DFT results

compound	space group	case	theory	result	measured
Y3InO4Br2	P4/mmm	-	r2SCAN	theoretical density 5.05 g cm⁻³; energy above the lowest-energy combination of other phases 124 meV atom⁻¹; cohesive energy 5.82 eV/atom	-
SrLa2C6	P21/c	-	r2SCAN	theoretical density 4.74 g cm⁻³; energy above the lowest-energy combination of other phases -50 meV atom⁻¹; cohesive energy 6.47 eV/atom	-
CoNi2Ga2Ge	Cmmm	-	r2SCAN	theoretical density 7.80 g cm⁻³; energy above the lowest-energy combination of other phases 49 meV atom⁻¹; cohesive energy 4.17 eV/atom; density of states at the Fermi level 0.40 per eV per atom	-
LiBO2	No. 36	-	r2SCAN	theoretical density 2.17 g cm⁻³; energy above the lowest-energy combination of other phases 21 meV atom⁻¹; cohesive energy 5.90 eV/atom	LiBO2 (phase not stated): density = 2.18 g/cm³ (298 K, monoclinic)
LiCoCu2	No. 187	-	r2SCAN	theoretical density 6.89 g cm⁻³; cohesive energy 3.42 eV/atom; density of states at the Fermi level 0.535 per eV per atom	-
La4Nd2O9	No. 12	-	r2SCAN	theoretical density 6.62 g cm⁻³; energy above the lowest-energy combination of other phases 12 meV atom⁻¹	-
TaPtAl	No. 62	NSP calculation	HSE06	theoretical density 14.25 g cm⁻³	-
ordered In0.5Ga0.25Al0.25P	No. 121	-	r2SCAN	theoretical density 4.08 g cm⁻³; energy above the lowest-energy combination of other phases 22 meV atom⁻¹; cohesive energy 3.58 eV/atom	-
Mg4V6N12Te	I-43m	-	r2SCAN	theoretical density 3.26 g cm⁻³; energy above the lowest-energy combination of other phases 91 meV atom⁻¹; cohesive energy 5.10 eV/atom	-
Ac4IrCSeI	P3m1	-	r2SCAN	theoretical density 8.62 g cm⁻³; energy above the lowest-energy combination of other phases 89 meV atom⁻¹; cohesive energy 5.21 eV/atom; density of states at the Fermi level 0.30 per eV per atom	-
CoAl2	No. 225	-	r2SCAN	theoretical density 4.23 g cm⁻³; energy above the lowest-energy combination of other phases 243 meV atom⁻¹; density of states at the Fermi level 0.63 per eV per atom	-
FeBe3B2	No. 44	-	r2SCAN	theoretical density 4.23 g cm⁻³	-
WRe2C2	No. 194	-	r2SCAN	theoretical density 17.40 g cm⁻³; energy above the lowest-energy combination of other phases 26 meV atom⁻¹; cohesive energy 7.75 eV/atom; density of states at the Fermi level 0.23 per eV per atom	-
CrVO4-type FeVO4	-	-	r²SCAN+U	theoretical density 3.96 g cm⁻³; energy above the lowest-energy combination of other phases 4 meV atom⁻¹	FeVO4 (phase not stated): density = 3.65 g/cm³ (crystalline phase)
Nb3Mo4	No. 166	-	r2SCAN	theoretical density 9.49 g cm⁻³; energy above the lowest-energy combination of other phases -1 meV atom⁻¹; cohesive energy 6.11 eV/atom; density of states at the Fermi level 0.46 per eV per atom	-
CaV4O11	No. 12	-	r2SCAN	theoretical density 3.08 g cm⁻³; energy above the lowest-energy combination of other phases 17 meV atom⁻¹; cohesive energy 5.90 eV/atom	-
NiTcO3	R-3	-	r²SCAN+U	theoretical density 6.51 g cm⁻³; energy above the lowest-energy combination of other phases 28 meV atom⁻¹	-
ordered Ba0.5Sr0.5ZnO2	No. 38	-	r2SCAN	theoretical density 5.95 g cm⁻³; energy above the lowest-energy combination of other phases 15 meV atom⁻¹; cohesive energy 4.54 eV/atom	-
Cu3ZnGa3	No. 160	-	r2SCAN	theoretical density 7.83 g cm⁻³; energy above the lowest-energy combination of other phases 55 meV atom⁻¹; cohesive energy 3.16 eV/atom; density of states at the Fermi level 0.25 per eV per atom	-
K2MgSb	No. 129	-	r2SCAN	theoretical density 2.19 g cm⁻³; energy above the lowest-energy combination of other phases 18 meV atom⁻¹; cohesive energy 2.04 eV/atom; density of states at the Fermi level 0.17 per eV per atom	-
NdLuSc2O6	No. 73	-	r2SCAN	theoretical density 6.12 g cm⁻³; energy above the lowest-energy combination of other phases 91 meV atom⁻¹	-
NbWC2	Pmm2	-	r2SCAN	theoretical density 11.37 g cm⁻³; cohesive energy 7.57 eV/atom; density of states at the Fermi level 0.527 per eV per atom	-
NF3	No. 217	-	rev-vdW-DF2	theoretical density 1.82 g cm⁻³; energy above the lowest-energy combination of other phases -469 meV atom⁻¹	-
NaAlTe2	No. 15	-	r2SCAN	theoretical density 3.85 g cm⁻³; energy above the lowest-energy combination of other phases 12 meV atom⁻¹; cohesive energy 3.13 eV/atom	-
Zr4N3	No. 221	-	r2SCAN	theoretical density 7.02 g cm⁻³; energy above the lowest-energy combination of other phases 79 meV atom⁻¹; cohesive energy 6.92 eV/atom; density of states at the Fermi level 0.66 per eV per atom	-
LaPt2Si2	I4/mmm	-	r2SCAN	theoretical density 10.58 g cm⁻³; energy above the lowest-energy combination of other phases 101 meV atom⁻¹; cohesive energy 6.01 eV/atom; density of states at the Fermi level 0.55 per eV per atom	-
RuO2H	No. 4	-	r2SCAN	theoretical density 6.83 g cm⁻³; energy above the lowest-energy combination of other phases 63 meV atom⁻¹; cohesive energy 4.58 eV/atom; density of states at the Fermi level 0.14 per eV per atom	-
Rh4Pd5Ge	No. 83	-	r2SCAN	theoretical density 11.77 g cm⁻³; energy above the lowest-energy combination of other phases 138 meV atom⁻¹; cohesive energy 4.65 eV/atom; density of states at the Fermi level 1.16 per eV per atom	-
Ca3YMg2C6P4	No. 156	-	r2SCAN	theoretical density 2.66 g cm⁻³; energy above the lowest-energy combination of other phases 43 meV atom⁻¹; cohesive energy 5.37 eV/atom; density of states at the Fermi level 0.10 per eV per atom	-
TlCuO	No. 119	-	r²SCAN+U	theoretical density 8.23 g cm⁻³; energy above the lowest-energy combination of other phases 8 meV atom⁻¹	-
BaThP2	No. 166	-	r2SCAN	theoretical density 5.96 g cm⁻³; energy above the lowest-energy combination of other phases -55 meV atom⁻¹; cohesive energy 5.28 eV/atom	-
Ni3CuBe4	Im-3m	-	r2SCAN	theoretical density 6.43 g cm⁻³; energy above the lowest-energy combination of other phases 15 meV atom⁻¹; cohesive energy 4.49 eV/atom; density of states at the Fermi level 0.42 per eV per atom	-